binary-encounter-Bethe (BEB) theory on Hartree-Fock orbitals with an ωB97M-V threshold gives gaseous WOF4(NHMe2) (name: (dimethylamine)tetrafluorooxotungsten) (remark: not checked against measurements; Hartree-Fock's electronic state may differ from DFT's) a total electron-impact ionization cross section at the peak of 15.1 Å² and a peak position of the electron-impact ionization cross section of 104 eV.